Simulation summary

crystal	symmetry	system	method	remark	result	lab value
TaMoN2	P-3m1	Mn_Mo, on 1 of 9 sublattice sites	SevenNet-0 (machine-learned potential)	-	substitution energy 0.64 eV	-
GaAl	R-3m	Sn substituting for Ga, 12.5% Sn	DFT-PBE	-	lattice constant a 2.965 Å; lattice constant c 14.42 Å; mean distance from the doped site to its 12 nearest neighbours 2.997 Å; change in volume per atom 3.723 %	-
In2GaAlAs4	R3m	-	DFT-HSE06	-	calculated widest gap near the Fermi level 0.809 eV; calculated gap between filled and empty levels 0.809 eV	-
AuCrS2	R-3m	-	DFT-PBE	-	magnetic moment 0.75 μB per atom	-
TaNb4N5	P-6m2	-	DFT-PBEsol	-	density of states within about 0.4 eV of the Fermi level 0.115 states/eV per atom	-
Ga2Al2As3P	Pm	-	DFT-PBEsol	-	lattice constant a 6.522 Å; lattice constant b 3.960 Å; lattice constant c 6.857 Å	-
chromium(II,III) fluoride (Cr2F5)	C2/c	vanadium substituting for chromium (6-fold site), on 1 of 8 sublattice sites	DFT (LDA)	-	substitution energy -1.04 eV	-
AlBN2	R3m	neutral N vacancy (next to 1 B), 28-atom cell, from the pure elements	DFT (LDA)	doubtful: it includes the strain energy of another functional's geometry	formation energy 5.08 eV	-
Cd2SeSO8	Pm	Ag_Cd (site 2 of 2), on 1 of 4 sublattice sites	MACE-MPA-0+D3(BJ) (machine-learned potential)	-	substitution energy 3.07 eV	-
wurtzite aluminum antimonide(11-20) slab	-	10.9 Å thick	DFT-PBEsol	-	electron affinity 3.94 eV	AlSb (cubic, F-43m): electron affinity = 3.6 eV
CdHgZn2S4(11-20) slab	P3m1	9.8 Å thick	DFT-PBEsol	-	ionization energy 5.80 eV	-
SnSiO4	P-421m	(100) surface, 9.1 Å film	PBE+D3	doubtful: it includes the strain energy of another functional's geometry	surface energy 1.08 J/m²	-
CsRbSnI6	F-43m	Hf_Sn, on 1 of 4 sublattice sites	DFT-PBEsol	-	calculated widest gap near the Fermi level 0.924 eV; calculated gap between filled and empty levels 0.236 eV	-
wurtzite silver bromide(11-20) slab	-	4.4 Å thick	DFT-PBE	-	electron affinity 3.68 eV	AgBr (Fm-3m): electron affinity = 3.5 eV (p-type)
MgYAg	P31m	neutral Ag-on-Y antisite, 27-atom cell, from the pure elements	DFT (LDA)	doubtful: it includes the strain energy of another functional's geometry	formation energy 1.55 eV	-
TaVN2	Imm2	-	DFT (LDA)	doubtful: it includes the strain energy of another functional's geometry	formation energy -1.57 eV per atom	-